Co(CO)₃(NO)* fragmentation step giving Co(CO)₃* + NO* on a CoSi₂(110) slab with an Co/Si mixed termination by harmonic transition-state theory on optB88-vdW//rev-vdW-DF2 (remark: the same calculation in rev-vdW-DF2 missed its lab check on barriers; the saddle has no imaginary mode on a rigid slab; it probably has a faster way to split) -> base-10 logarithm of the per-site reverse rate constant in s⁻¹ at 300 °C and unit coverages 8.2, log10 of the reactive sticking probability at 300 °C 0.0
an extra Zn atom in amorphous Zn2SiO4, charge 0, mean over cells' lowest sites by DD-PBE0 on r²SCAN geometries (remark: not checked against measurements; a learned potential made the glass) -> E_sol vs. isolated Zn atom -0.53 eV
clean (101) face of TiO₂ in the anatase structure, surface Ti atom (bonded to 5 O, and to O of the adsorbate; 0.7 Å below the adsorbate-free surface's top heavy atom) beside intact adsorbed H2O, coverage 0.86 per nm² by PBEsol ΔSCF on r²SCAN+rVV10 geometries (remark: less sure for a transition metal in a compound) -> Ti 2p3/2 binding energy shift relative to the substrate peak 0.07 eV
a-InGaZnO (In:Ga:Zn = 3:2:1), O atom (bonded to 3 In; 3.67 Å from the defect) at an O vacancy (charge +2; the missing O was bonded to 4 In; nearest metals In at 2.3 Å, In at 2.4 Å, In at 2.6 Å, In at 2.7 Å and Ga at 3.3 Å) by LAK on r²SCAN geometries (remark: such values missed their lab check; a learned potential made the glass; the structure isn't a minimum in HSE06) -> ¹⁷O quadrupole coupling C_Q (eQV_zz/h) 5.15 MHz
θ-aluminum(III) oxide, H–Hf defect pair (Hᵢ–Hf_Al), charge -1, spin 1/2, on the Al site with 6 O at a mean 1.93 Å, about Cs symmetry, nucleus: Hf with 1 H at 1.96 Å and 6 O at 2.03 to 2.30 Å, part of the defect and with the most spin by PBEsol on HSE06 geometries (remark: hardly checked against measurements for such a metal; the orbital term is left out, and may be large; the isotropic part lacks core polarization) -> Hf-177 isotropic HFCC 106 MHz, ¹⁷⁷Hf anisotropic hyperfine parameter b (A∥ = a + 2b) -11.6 MHz
monoclinic HfO2 (P21/c), F on O's site next to Nb on Hf's site, charge -1, spin 1/2, on the O site with 3 Hf at a mean 2.08 Å, about C1 symmetry, nucleus: Hf with 7 O at 2.08 to 2.25 Å, 3.21 Å from the atom with the most spin by DD-PBE0 on HSE06 geometries (remark: hardly checked against measurements for such a metal; this charge is never the stable one; the isotropic part lacks core polarization) -> Hf-177 isotropic HFCC 5.89 MHz, ¹⁷⁷Hf anisotropic hyperfine parameter b (A∥ = a + 2b) -2.27 MHz
hafnium zirconate (No. 7), La–Al defect pair (La_Hf–Al_Zr), polar orthorhombic phase, Hf and Zr in alternate (001) planes, charge -1, spin 1/2, about C1 symmetry, nucleus: La with 8 O at 2.32 to 2.77 Å, part of the defect, 2.49 Å from the atom with the most spin by r²SCAN on HSE06 geometries (remark: this charge is never the stable one; the isotropic part lacks core polarization) -> ¹³⁹La Fermi contact hyperfine coupling 49.0 MHz, anisotropic HF constant b of ¹³⁹La (defined by A∥ = a + 2b) 19.3 MHz
otherwise H-covered Ge(110), band of the bend of GeH bonded to three Ge (2 modes per cell) beside the reacting site before the step SiH3CH3(g) → SiH2CH3* + H* (at two bonded surface atoms (bare Ge and bare Ge)), 1.4 nm² cell by r²SCAN+rVV10 (remark: not checked against measurements) -> IR intensity per cell from the dynamic dipole normal to the surface 1.5 km/mol